With MACE-MPA-0 (machine-learned potential), we obtain for ordered Ti0.25Zr0.75Co (Pmmm, #47) a formation energy of -0.29 eV/atom. With vdW-DF-cx, we obtain for K2NiF4-type Ca2GeO4 (I4/mmm) (+1.5% uniaxial strain along [110], other dimensions held) an energy difference ΔE with respect to the unstrained lattice of 1.948 meV per atom and a uniaxial stress (tension positive) of 3.481 GPa.